Computed values

## LiSc<sub>2</sub>PSe<sub>2</sub> (space group P-3m1)
r2SCAN+rVV10 results
formation energy: -1.78 eV per atom

## FeCo<sub>3</sub>Si<sub>4</sub> (space group R3)
r2SCAN results
largest atomic moment: 0.98 μB
magnetisation: 0.00 T
size of the spin polarisation at Fermi level: 0.00 %
lead of parallel spins over the best other order: -9 meV per magnetic atom

## TiWN<sub>3</sub> (space group Cmcm), (011) surface
r2SCAN results
work function: 5.05 eV

## Sr<sub>2</sub>Hf<sub>3</sub>Zn<sub>7</sub> (space group P-3m1)
r2SCAN+rVV10 results
formation energy: -0.25 eV per atom